r²SCAN+rVV10 gives Pca2₁ ZrO2 with Sc on 12.5% and Mo on 6.25% of the cation sites (stress-free, one quasi-random Zr26Sc4Mo2O64 cell, uniform polarization reversal with the polar and spacer layers swapping roles) (remark: not checked against measurements; the band's highest image may be no saddle; another path to the same state is lower) a ferroelectric switching barrier of 69.2 meV per formula unit. harmonic transition-state theory on RPBE//rev-vdW-DF2 gives the reaction Ti(N(CH3)2)4* → Ti(N(CH3)2)3* + N(CH3)2* on Si-terminated C54-TiSi2(111) precovered with 3.9 N(CH3)2 per nm² (1.82 nm² cell) (remark: the search may have missed a lower arrangement of the layer; may be too fast, as any rise to the separated fragments isn't counted) a decadic logarithm of the reactive sticking coefficient at 300 °C in the absence of blocking by the layer of -41.3.